Relaxed structures from a DFT study of interstitial O near the interface of amorphous Al2O3 on amorphous In3GaZn2O8

They can include metastable forms and reference structures, such as a clean host or a free molecule. Learned potentials proposed many of the starting structures, and made any amorphous part.

A periodic cell (Al52Ga10In30O159Zn20, charge -1, net moment 1 μB), relaxed in r2SCAN:
271
Lattice="11 0 0 0 11 0 0 0 26.1985" pbc="T T T"
O 7.546 9.485 0.233
O 0.339 10.075 0.19
In 8.212 3.531 0.418
O 5.524 7.166 0.597
In 2.55 3.736 0.651
Zn 3.617 0.34 0.783
Zn 6.986 0.262 0.826
O 9.238 5.188 0.966
Ga 5.716 5.276 1.037
O 5.971 3.191 1.143
In 3.45 7.454 1.09
O 1.304 7.737 1.143
In 9.398 9.108 1.087
O 3.845 5.218 1.405
In 0.1 6.018 1.428
Zn 0.032 2.399 1.639
O 9.161 2.24 1.701
O 3.272 9.668 1.716
O 3.287 2.037 1.905
Zn 1.338 9.733 1.95
O 1.029 3.961 2.258
O 5.853 0.121 2.4
O 9.439 7.484 2.395
O 8.849 10.541 2.544
O 0.854 0.773 2.565
O 6.544 5.629 2.713
Zn 8.476 5.715 2.692
In 5.323 2.122 2.797
O 3.931 7.257 3.139
Zn 4.127 5.201 3.42
Ga 10.307 0.074 3.539
Ga 2.334 1.527 3.464
Zn 8.862 2.733 3.533
In 4.29 9.442 3.55
O 0.564 6.495 3.589
O 0.226 9.421 3.601
O 7.156 1.97 3.926
O 9.45 4.509 3.993
Ga 10.196 7.72 4.109
In 7.266 10.701 4.132
O 3.576 0.372 4.235
O 4.717 3.541 4.202
O 6.171 8.915 4.161
In 0.651 4.417 4.313
Zn 2.303 7.112 4.266
In 6.447 6.878 4.532
O 10.056 1.527 4.59
O 2.641 5.282 4.802
O 1.783 2.57 4.876
O 8.556 7.132 5.001
O 2.937 8.712 5.176
Zn 1.178 9.485 5.338
O 8.894 10.171 5.514
In 6.328 2.874 5.63
O 6.887 4.983 5.647
O 10.871 8.079 5.884
Zn 4.333 0.487 6.009
O 6.372 0.481 5.968
In 8.978 4.988 6.059
In 3.168 3.887 6.17
O 5.123 6.866 6.159
O 0.118 4.832 6.303
In 9.183 1.045 6.461
Zn 1.196 1.592 6.519
O 4.521 2.346 6.591
O 8.153 2.948 6.741
In 8.902 8.412 6.827
O 1.161 10.659 6.808
Zn 0.408 6.554 7.079
In 3.866 8.179 7.056
Zn 5.885 5.488 7.269
O 10.635 1.958 7.535
O 4.32 10.24 7.523
O 9.388 6.431 7.648
O 2.132 2.85 7.725
O 1.78 7.759 7.883
O 7.176 8.717 7.944
O 4.198 4.695 8.012
In 6.46 10.74 7.977
Ga 0.912 9.471 8.166
O 8.375 0.545 8.361
In 4.01 2.546 8.683
In 7.79 2.771 8.841
O 10.163 9.166 8.784
O 5.959 1.7 8.899
O 6.837 4.843 8.884
In 0.394 3.042 9.084
O 4.42 7.89 9.099
Zn 8.646 5.61 9.235
O 9.453 3.864 9.7
In 3.947 10.1 9.671
O 1.793 9.746 9.752
Zn 2.335 7.57 9.873
In 6.526 8.125 9.865
O 3.301 1.069 9.974
In 4.83 5.242 9.972
In 9.308 0.075 10.143
O 6.03 10.166 10.148
Ga 10.166 8.066 10.336
O 10.857 1.39 10.421
O 1.83 3.779 10.386
O 8.518 7.201 10.411
Zn 1.538 0.491 10.661
O 4.636 3.281 10.698
O 0.57 6.965 10.661
Zn 5.95 1.647 10.903
O 7.965 1.665 10.857
O 3.234 6.252 11.041
O 6.062 6.455 11.18
O 3.578 8.886 11.468
O 9.876 9.522 11.533
Ga 3.01 2.839 11.564
In 9.276 2.938 11.814
In 1.421 5.342 11.837
Zn 7.916 6.353 12.126
O 2.083 1.413 12.312
O 3.595 10.146 12.268
O 10.84 4.045 12.438
In 4.545 7.237 12.425
O 7.993 4.51 12.635
O 5.398 1.279 12.705
O 6.127 8.579 12.772
Zn 5.577 10.395 12.838
O 2.918 4.152 12.866
O 10.012 1.424 13.323
Ga 9.896 8.967 13.301
O 8.674 7.573 13.503
Ga 0.835 1.47 13.604
O 0.585 8.38 13.798
In 2.392 9.439 13.78
O 0.905 5.678 14.06
O 3.399 7.578 14.064
Ga 5.913 2.077 14.24
Al 10.944 4.244 14.164
O 5.684 3.924 14.283
Al 7.543 4.224 14.312
Zn 3.826 4.444 14.426
O 1.292 0.004 14.637
O 7.707 2.439 14.561
In 7.117 8.516 14.603
O 6.397 10.493 14.712
O 0.927 2.91 14.75
O 9.398 9.924 14.837
Al 0.718 7.085 15.003
O 9.453 4.511 15.092
In 9.147 1.073 15.227
O 7.274 5.715 15.385
O 3.025 9.399 15.819
O 4.029 5.784 15.934
O 10.185 7.269 15.912
Al 3.623 7.649 15.913
O 5.245 1.585 15.962
Al 8.953 5.989 15.997
O 5.598 7.693 15.972
Al 6.159 0.084 16.327
O 3.006 3.539 16.295
O 1.9 6.902 16.269
Al 9.742 8.983 16.335
Al 1.787 10.568 16.328
Al 5.752 5.862 16.409
Al 1.207 2.661 16.499
O 8.058 8.476 16.648
O 10.386 2.076 16.71
Al 2.363 5.206 16.72
O 7.845 0.396 16.834
O 2.046 1.183 16.933
Al 4.529 2.877 16.985
O 0.252 9.758 16.981
O 0.646 4.328 17.067
O 5.715 4.196 17.25
Al 9.759 3.598 17.395
O 5.475 9.867 17.411
Al 6.512 8.293 17.508
O 8.873 5.185 17.576
O 8.021 2.905 17.836
O 3.837 7.774 17.898
O 6.598 6.425 17.985
Al 7.244 4.474 18.136
O 2.56 10.296 18.268
Al 7.901 1.255 18.37
Al 4.057 9.437 18.357
O 4.184 2.063 18.489
O 2.537 5.323 18.475
Al 0.806 9.658 18.719
Al 2.52 1.175 18.76
O 1.415 2.61 18.877
Al 2.677 6.988 18.97
Al 1.083 4.403 19.101
O 6.443 0.64 19.175
O 10.173 3.524 19.193
O 1.298 8.032 19.182
O 6.794 8.577 19.261
O 10.122 9.13 19.311
O 9.3 0.93 19.405
O 0.013 5.792 19.449
O 0.747 0.246 19.601
Al 10.859 1.894 19.575
Al 7.18 6.847 19.707
O 7.471 4.772 19.888
Al 10.63 7.472 19.926
Al 5.052 1.583 19.996
Al 9.406 5.073 19.953
O 8.891 6.844 20.049
O 4.497 9.404 20.149
Al 6.344 10.034 20.298
Al 9.451 10.398 20.294
O 3.319 0.928 20.44
O 3.391 6.824 20.571
O 1.791 4.367 20.93
O 5.892 6.43 20.874
O 5.894 2.87 20.98
O 7.935 10.249 21.081
O 0.391 1.945 21.317
Al 6.106 4.673 21.324
Al 4.791 7.808 21.306
O 5.538 0.402 21.396
Al 0.915 0.233 21.509
Al 3.753 10.513 21.502
O 9.814 4.668 21.632
O 0.117 7.458 21.637
O 2.033 9.857 21.553
Al 2.91 5.539 21.667
O 10.37 10.445 21.775
O 6.134 8.819 21.973
Al 1.336 3.138 22.112
O 4.33 4.604 22.203
Al 6.487 1.704 22.319
Al 1.663 8.194 22.402
Al 0.08 5.785 22.537
O 3.59 8.325 22.588
O 8.147 2.318 22.691
Al 7.512 9.606 22.668
O 7.15 4.886 22.828
O 1.856 6.346 22.829
O 2.732 2.451 23.012
Al 8.791 4.133 22.981
O 3.947 10.944 23.307
O 0.603 4.086 23.356
O 1.002 0.454 23.45
Al 4.116 3.432 23.517
O 8.926 8.915 23.482
Al 10.392 10.01 23.461
O 6.984 0.107 23.564
O 5.558 2.417 23.686
O 9.762 5.904 23.765
Al 2.632 0.903 23.903
O 0.702 8.835 23.863
O 4.949 6.449 24.05
Al 6.496 5.778 24.234
Al 4.098 7.922 24.213
Al 8.541 1.557 24.271
Al 9.187 7.391 24.429
Al 5.379 10.812 24.359
O 9.803 0.345 24.577
O 9.31 3.374 24.601
O 7.494 7.126 24.846
O 5.342 9.107 24.817
Al 0.034 3.867 24.99
O 3.975 3.4 25.295
O 2.767 8.054 25.335
Al 0.513 0.62 25.37
O 2.33 0.651 25.577
O 7.434 1.797 25.647
Al 5.651 2.59 25.591
O 6.543 4.612 25.562
Al 0.975 8.417 25.624
O 5.158 0.779 25.823
O 10.219 7.786 25.788
Al 6.504 8.23 25.838
O 0.419 2.341 25.866
O 1.004 4.969 25.967

A periodic cell (Al52Ga10In30O159Zn20, charge -2), relaxed in r2SCAN:
271
Lattice="11 0 0 0 11 0 0 0 26.1985" pbc="T T T"
O 7.538 9.452 0.233
O 0.335 10.043 0.203
In 8.234 3.499 0.406
O 5.532 7.142 0.64
In 2.541 3.692 0.655
Zn 6.974 0.219 0.845
Zn 3.624 0.295 0.78
O 9.211 5.157 1.032
Ga 5.713 5.24 1.053
In 3.447 7.411 1.102
In 9.39 9.08 1.076
O 5.957 3.153 1.153
O 1.294 7.696 1.157
O 3.835 5.177 1.416
In 0.077 5.986 1.43
Zn 0.024 2.378 1.645
O 9.155 2.222 1.733
O 3.253 9.633 1.731
O 3.265 1.987 1.923
Zn 1.321 9.704 1.959
O 1.025 3.928 2.285
O 5.819 0.072 2.412
O 9.399 7.464 2.389
O 8.807 10.511 2.54
O 0.836 0.753 2.581
O 6.506 5.585 2.745
In 5.303 2.083 2.796
Zn 8.44 5.682 2.754
O 3.884 7.209 3.162
Zn 4.071 5.139 3.435
Ga 10.272 0.052 3.521
Ga 2.313 1.5 3.497
Zn 8.825 2.691 3.569
O 0.506 6.446 3.592
O 0.188 9.398 3.586
In 4.239 9.405 3.572
O 7.116 1.912 3.938
O 9.405 4.461 4.049
Ga 10.135 7.685 4.101
O 4.659 3.475 4.207
O 6.108 8.865 4.198
In 7.219 10.652 4.165
O 3.534 0.327 4.275
In 0.593 4.375 4.346
Zn 2.24 7.054 4.258
O 10.022 1.471 4.612
In 6.366 6.817 4.576
O 2.588 5.227 4.826
O 1.735 2.528 4.915
O 8.484 7.076 4.979
O 2.833 8.676 5.162
Zn 1.085 9.462 5.359
O 8.848 10.128 5.518
In 6.287 2.814 5.645
O 6.816 4.926 5.638
O 10.792 8.048 5.846
O 6.332 0.404 6.006
Zn 4.31 0.411 6.06
In 8.893 4.945 6.128
In 3.135 3.83 6.202
O 4.986 6.756 6.161
O 0.065 4.8 6.339
In 9.189 0.979 6.506
Zn 1.112 1.595 6.588
O 4.494 2.288 6.604
O 8.132 2.862 6.683
In 8.822 8.376 6.816
O 0.959 10.661 6.811
In 3.746 8.129 7.024
Zn 0.328 6.542 7.086
Zn 5.83 5.442 7.327
O 4.274 10.134 7.533
O 10.552 2.053 7.588
O 9.377 6.452 7.643
O 2.136 2.768 7.779
O 7.008 8.541 7.808
O 1.62 7.79 7.881
O 4.159 4.617 8.007
In 6.412 10.61 8.033
Ga 0.77 9.495 8.199
O 8.341 0.435 8.364
O 7.088 4.829 8.618
In 4.048 2.445 8.719
In 7.824 2.83 8.8
O 10.011 9.186 8.756
O 6.013 1.644 8.898
O 4.157 7.747 9.041
In 0.433 3.224 9.079
Zn 8.725 5.663 9.301
In 6.258 7.7 9.637
O 9.512 3.949 9.75
O 3.397 0.844 9.81
O 1.64 9.712 9.813
In 3.834 9.844 9.779
Zn 1.853 7.675 9.937
In 3.84 5.284 9.985
In 9.377 0.253 10.138
O 1.78 4.484 10.064
O 5.975 9.769 10.09
O 10.981 1.489 10.343
O 8.245 7.235 10.412
Ga 9.841 8.195 10.367
Zn 1.676 0.667 10.576
O 4.53 3.237 10.693
O 0.145 7 10.674
O 8.046 1.843 10.763
Zn 5.982 1.638 10.854
O 5.58 6.131 10.902
O 2.86 6.748 11.254
O 9.752 9.682 11.525
In 9.205 3.152 11.85
In 1.242 5.512 11.888
O 3.695 9.686 11.905
Zn 5.645 9.823 12.147
O 2.045 1.721 12.175
Ga 3.485 2.855 12.175
Zn 7.704 6.651 12.252
O 6.027 0.658 12.418
O 10.885 4.039 12.512
O 7.987 4.749 12.649
In 4.515 6.536 12.725
O 3.095 4.61 12.757
O 6.145 8.02 12.788
Ga 9.971 9.156 13.326
O 9.999 1.62 13.356
Ga 0.86 1.555 13.541
O 8.723 7.811 13.498
In 2.593 9.409 13.571
O 4.388 2.444 13.726
O 0.645 8.492 13.764
Ga 5.864 1.413 14.111
O 0.826 5.782 14.056
O 3.387 7.537 14.101
Al 0.032 4.259 14.25
Al 7.208 4.365 14.165
O 5.543 5.08 14.194
O 1.425 0.034 14.407
O 7.391 2.585 14.394
Zn 3.755 4.142 14.545
In 7.089 8.61 14.593
O 1.119 2.96 14.731
O 9.459 10.121 14.842
O 6.377 10.579 14.785
Al 0.745 7.21 15
In 9.05 1.282 15.203
O 9.728 4.426 15.411
O 7.503 5.678 15.441
O 3.025 9.416 15.742
O 10.181 7.383 15.89
Al 3.579 7.655 15.936
O 5.633 7.656 15.91
Al 5.717 5.79 15.979
O 5.347 1.529 16.084
O 3.942 5.839 16.064
Al 9.108 5.982 16.075
Al 1.78 10.597 16.121
O 1.837 6.943 16.329
Al 9.72 9.103 16.312
O 3.071 3.537 16.359
Al 6.233 0.071 16.472
Al 1.295 2.657 16.514
O 8.026 8.626 16.617
O 10.462 2.088 16.667
O 7.932 0.475 16.843
Al 2.399 5.248 16.778
O 2.114 1.144 16.86
O 0.303 9.814 16.91
Al 4.634 2.866 16.967
O 5.796 4.22 17.029
O 0.758 4.327 17.106
Al 9.846 3.673 17.276
O 5.509 9.811 17.444
Al 6.519 8.202 17.49
O 9.005 5.279 17.705
O 8.078 3.011 17.753
O 3.829 7.806 17.904
Al 7.264 4.616 18.018
O 6.675 6.429 17.992
O 2.613 10.335 18.34
Al 7.95 1.379 18.356
Al 4.079 9.443 18.381
O 4.237 2.138 18.505
O 2.57 5.333 18.535
Al 0.846 9.677 18.646
Al 2.622 1.183 18.695
O 1.468 2.56 18.832
Al 2.686 7.008 18.978
O 6.482 0.687 19.127
O 10.258 3.532 19.14
Al 1.108 4.388 19.09
O 1.319 8.069 19.191
O 10.124 9.133 19.226
O 6.812 8.571 19.261
O 9.304 0.992 19.414
Al 10.899 1.893 19.538
O 0.074 5.809 19.482
O 0.682 0.197 19.614
Al 7.213 6.85 19.703
O 7.466 4.774 19.845
Al 9.43 5.08 19.855
Al 10.648 7.494 19.907
Al 5.098 1.614 19.984
O 8.922 6.852 20.07
O 4.541 9.414 20.174
Al 6.394 10.048 20.25
Al 9.51 10.42 20.237
O 3.371 0.953 20.421
O 3.415 6.844 20.579
O 1.829 4.329 20.923
O 5.927 6.445 20.9
O 5.924 2.885 20.991
O 7.982 10.241 21.042
O 0.43 1.927 21.296
Al 6.161 4.686 21.291
Al 4.822 7.822 21.313
O 5.598 0.418 21.375
Al 0.923 0.209 21.477
Al 3.796 10.549 21.476
O 9.815 4.66 21.58
Al 2.932 5.527 21.641
O 0.131 7.491 21.631
O 2.085 9.875 21.579
O 10.384 10.418 21.766
O 6.153 8.829 22.016
Al 1.362 3.116 22.103
O 4.347 4.605 22.215
Al 6.508 1.726 22.309
Al 1.691 8.179 22.391
Al 0.074 5.781 22.471
O 3.604 8.275 22.616
Al 7.56 9.608 22.631
O 8.172 2.302 22.697
O 7.173 4.865 22.832
O 1.849 6.316 22.797
O 2.748 2.428 23.026
Al 8.828 4.124 22.959
O 0.592 4.052 23.336
O 3.99 10.941 23.292
Al 10.421 9.99 23.448
O 1 0.435 23.461
Al 4.13 3.422 23.516
O 8.948 8.9 23.481
O 7.031 0.095 23.577
O 5.579 2.41 23.696
O 9.771 5.889 23.728
Al 2.646 0.865 23.891
O 0.728 8.816 23.873
O 4.96 6.407 24.135
Al 6.516 5.739 24.242
Al 4.103 7.881 24.233
Al 8.52 1.494 24.263
Al 9.196 7.369 24.408
Al 5.411 10.775 24.35
O 9.81 0.314 24.585
O 9.318 3.364 24.613
O 5.333 9.079 24.844
O 7.51 7.093 24.857
Al 0.048 3.825 24.971
O 3.977 3.369 25.305
Al 0.523 0.587 25.361
O 2.769 8.008 25.358
O 2.345 0.599 25.569
Al 5.656 2.558 25.597
O 6.56 4.583 25.587
Al 0.977 8.381 25.628
O 7.443 1.765 25.664
O 5.171 0.742 25.824
O 10.221 7.747 25.786
Al 6.501 8.187 25.841
O 0.442 2.309 25.876
O 0.99 4.926 25.98

A periodic cell (Al52Ga10In30O159Zn20, charge +1, net moment 1 μB), relaxed in r2SCAN:
271
Lattice="11 0 0 0 11 0 0 0 26.1985" pbc="T T T"
O 7.531 9.481 0.244
O 0.317 10.074 0.206
In 8.223 3.522 0.397
In 2.541 3.755 0.639
O 5.529 7.165 0.609
Zn 6.925 0.244 0.805
Zn 3.58 0.345 0.77
O 9.219 5.188 0.987
Ga 5.718 5.277 1.037
O 5.963 3.201 1.149
In 3.459 7.463 1.096
In 9.39 9.123 1.071
O 1.312 7.744 1.156
O 3.842 5.227 1.41
In 0.08 6.042 1.405
Zn 0.039 2.426 1.621
O 9.172 2.24 1.697
O 3.267 9.68 1.73
O 3.286 2.044 1.906
Zn 1.333 9.724 1.949
O 1.034 3.979 2.263
O 5.842 0.114 2.425
O 9.446 7.501 2.393
O 0.86 0.793 2.553
O 8.853 10.532 2.562
O 6.523 5.643 2.74
Zn 8.455 5.742 2.69
In 5.316 2.124 2.785
O 3.948 7.275 3.157
Zn 4.122 5.205 3.404
Ga 10.323 0.102 3.504
Ga 2.333 1.542 3.458
Zn 8.87 2.75 3.514
O 0.573 6.52 3.6
O 0.245 9.45 3.625
In 4.292 9.47 3.55
O 7.161 1.984 3.907
O 9.447 4.525 3.989
Ga 10.205 7.749 4.097
In 7.271 10.714 4.122
O 4.702 3.541 4.202
O 6.157 8.943 4.21
O 3.557 0.385 4.262
In 0.65 4.446 4.304
Zn 2.313 7.137 4.268
In 6.418 6.906 4.539
O 10.058 1.532 4.585
O 2.652 5.304 4.809
O 1.776 2.582 4.876
O 8.547 7.149 4.989
O 2.949 8.728 5.205
Zn 1.187 9.508 5.365
O 8.877 10.186 5.532
In 6.333 2.892 5.594
O 6.865 5.006 5.647
O 10.865 8.109 5.883
Zn 4.333 0.493 6.025
O 6.375 0.512 5.965
In 8.969 5.036 6.023
In 3.176 3.875 6.128
O 5.162 6.935 6.239
O 0.109 4.85 6.301
In 9.179 1.062 6.44
Zn 1.198 1.591 6.51
O 4.542 2.369 6.59
O 8.164 2.973 6.7
In 8.899 8.439 6.801
O 1.228 10.665 6.862
Zn 0.407 6.581 7.043
In 3.887 8.253 7.094
Zn 5.875 5.486 7.269
O 10.635 1.962 7.528
O 9.377 6.473 7.622
O 4.333 10.284 7.582
O 2.145 2.866 7.706
O 1.793 7.768 7.875
O 7.184 8.758 7.936
O 4.19 4.721 8.03
In 6.45 10.771 7.97
Ga 0.963 9.49 8.222
O 8.375 0.568 8.349
In 4.032 2.561 8.658
In 7.796 2.797 8.773
O 10.202 9.196 8.793
O 5.976 1.724 8.896
O 6.848 4.834 8.872
In 0.435 3.059 9.047
Zn 8.618 5.667 9.19
O 4.392 8.005 9.211
O 9.489 3.934 9.621
Zn 2.268 7.508 9.819
In 6.576 8.17 9.84
In 3.979 10.093 9.834
O 3.308 1.061 9.89
O 1.839 9.655 9.857
In 4.819 5.266 9.972
In 9.345 0.111 10.106
O 6.095 10.204 10.184
Ga 10.15 8.08 10.333
O 10.939 1.37 10.35
O 1.846 3.807 10.383
O 8.501 7.223 10.392
Zn 1.588 0.5 10.636
O 0.51 6.917 10.637
O 4.673 3.307 10.688
O 8.015 1.767 10.793
Zn 5.997 1.634 10.879
O 3.193 6.306 11.052
O 6.023 6.519 11.102
Ga 3.069 2.892 11.529
O 9.792 9.532 11.489
In 9.158 3.231 11.653
In 1.389 5.331 11.852
O 3.779 9.522 12.001
Zn 7.836 6.559 12.175
O 2.371 1.349 12.264
In 4.508 7.467 12.265
O 10.896 3.8 12.452
O 7.972 4.67 12.618
O 5.451 1.218 12.658
O 6.271 8.522 12.716
Zn 5.585 10.328 12.747
O 10.683 0.659 12.937
O 2.841 4.098 12.915
O 9.533 1.308 13.184
Ga 9.94 9.095 13.298
O 8.741 7.675 13.527
Ga 1.302 1.523 13.668
In 2.526 9.393 13.655
O 0.623 8.443 13.765
O 0.763 5.686 13.935
O 3.432 7.451 13.992
Ga 5.917 2.044 14.205
O 5.707 3.895 14.185
Al 10.907 4.19 14.156
Al 7.544 4.247 14.29
Zn 3.915 4.586 14.325
O 7.719 2.442 14.544
In 7.121 8.512 14.621
O 1.562 10.985 14.588
O 6.35 10.469 14.69
O 0.805 2.811 14.801
Al 0.701 7.092 14.921
O 9.461 10.015 14.883
O 9.409 4.498 15.029
In 9.045 1.073 15.406
O 7.267 5.724 15.361
O 3.095 9.319 15.737
O 5.204 1.581 15.913
O 4.051 5.737 15.922
O 10.191 7.253 15.877
Al 3.638 7.588 15.864
Al 8.956 5.971 15.977
O 5.609 7.675 15.966
O 1.902 6.835 16.155
Al 6.071 0.058 16.309
O 2.948 3.506 16.307
Al 9.777 8.962 16.33
Al 1.889 10.485 16.313
Al 5.766 5.856 16.421
Al 1.199 2.629 16.604
O 8.077 8.488 16.636
Al 2.333 5.171 16.699
O 10.348 2.039 16.771
O 7.734 0.381 16.879
O 2.041 1.121 16.903
O 0.311 9.71 16.933
Al 4.496 2.868 16.968
O 0.579 4.32 17.02
O 5.716 4.171 17.225
Al 9.751 3.592 17.435
O 5.458 9.833 17.411
O 8.852 5.158 17.544
Al 6.532 8.286 17.508
O 8.011 2.878 17.86
O 3.818 7.718 17.875
O 6.603 6.413 17.983
Al 7.232 4.45 18.14
O 2.582 10.237 18.216
Al 7.848 1.237 18.42
O 2.494 5.301 18.45
Al 4.066 9.368 18.371
O 4.17 2.031 18.468
Al 2.506 1.123 18.736
Al 0.813 9.625 18.684
O 1.387 2.591 18.764
Al 2.671 6.953 18.972
Al 1.065 4.386 19.122
O 6.406 0.609 19.209
O 10.17 3.507 19.215
O 1.294 8.002 19.17
O 6.791 8.564 19.262
O 10.121 9.113 19.271
O 9.289 0.889 19.392
O 0.777 0.231 19.542
Al 10.845 1.856 19.539
O 10.994 5.771 19.457
Al 7.173 6.832 19.713
O 7.467 4.756 19.889
Al 10.625 7.456 19.922
Al 5.018 1.561 19.998
Al 9.39 5.061 19.984
O 8.883 6.834 20.053
O 4.487 9.366 20.157
Al 6.326 10.007 20.323
Al 9.427 10.354 20.281
O 3.298 0.894 20.422
O 3.387 6.789 20.567
O 1.799 4.32 20.906
O 5.885 6.41 20.877
O 5.87 2.852 20.975
O 7.923 10.233 21.093
O 0.409 1.92 21.266
Al 6.088 4.655 21.332
Al 4.782 7.778 21.319
O 5.507 0.381 21.417
Al 0.919 0.208 21.47
O 2.025 9.83 21.539
Al 3.743 10.484 21.508
O 0.105 7.445 21.636
O 9.797 4.654 21.654
Al 2.898 5.508 21.663
O 10.376 10.419 21.739
O 6.126 8.802 21.98
Al 1.328 3.107 22.102
O 4.319 4.586 22.212
Al 6.462 1.692 22.314
Al 1.653 8.171 22.4
Al 0.067 5.773 22.549
O 3.577 8.303 22.588
O 8.125 2.292 22.689
Al 7.509 9.585 22.682
O 7.139 4.863 22.831
O 1.844 6.32 22.818
O 2.723 2.423 23.007
Al 8.765 4.085 22.979
O 0.602 4.061 23.342
O 3.924 10.916 23.316
O 0.972 0.436 23.429
Al 10.406 10.011 23.439
Al 4.099 3.41 23.52
O 8.937 8.909 23.484
O 6.985 0.095 23.581
O 5.542 2.394 23.693
O 9.784 5.893 23.798
Al 2.603 0.875 23.892
O 0.701 8.822 23.865
O 4.953 6.448 24.057
Al 6.499 5.772 24.233
Al 4.093 7.917 24.215
Al 8.495 1.503 24.265
Al 9.198 7.386 24.434
Al 5.363 10.808 24.36
O 9.789 0.328 24.575
O 9.295 3.358 24.599
O 7.499 7.122 24.845
O 5.337 9.103 24.821
Al 0.019 3.87 24.972
O 3.965 3.396 25.3
O 2.768 8.051 25.345
Al 0.483 0.62 25.371
O 2.3 0.631 25.567
Al 5.643 2.591 25.596
O 6.543 4.609 25.568
Al 0.976 8.415 25.625
O 7.415 1.788 25.658
O 5.144 0.771 25.837
O 10.223 7.772 25.808
Al 6.502 8.221 25.831
O 0.415 2.347 25.858
O 0.985 4.969 25.965
